Computed values

Crystal, Symmetry, System, Functional, Remark, Result
Pb7S2Te5, C2/m, "neutral S interstitial, 42-atom cell, from the pure elements", DFT (PBEsol), -, E_f 0.98 eV
orthorhombic cesium strontium bromide (CsSrBr3), "Pnma, orthorhombic", "(100) facet, 12.6-Å-thick slab", HSE06@PBE, -, theoretical band gap 5.31 eV
tetragonal BiYO2Te, "I4mm, tetragonal", "neutral Y interstitial, 25-atom supercell, referenced to the pure elements", DFT-LDA, doubtful, E_f -0.04 eV
rhombohedral ordered Cs0.5K0.5H, "R-3m, rhombohedral", "Ba at the Cs position, 1/7 substitution", DFT-LDA, "doubtful: a missing or small moment may come from starting with too little spin, or none", total spin magnetic moment of the cell 0.000 μB; highest spin moment of any atom 0.000 μB